GeSiCl (P-3m1) by r2SCAN+rVV10 shifted to the HSE06 gap => refractive index in the long-wavelength limit 2.64, electronic part of the relative permittivity (εel) 6.98, 589 nm refractive index 2.96, long-wavelength refractive-index anisotropy 0.287, 589 nm birefringence 0.564, energy at which direct absorption first reaches 1 per micrometre 2.27 eV